Simulation summary

[HSE] Mg6W3O14N in P1, triclinic, widely separated impurity pair: calculated widest gap near the Fermi level = 2.793 eV, calculated gap between filled and empty levels = 2.793 eV, net spin moment of the cell = 2 μB, largest spin moment on one atom = 0.681 μB
[r²SCAN] CdZn3O4 in P21, monoclinic, Cd_i^×, simulation box of 32 atoms: largest shift of a host atom = 1.453 Å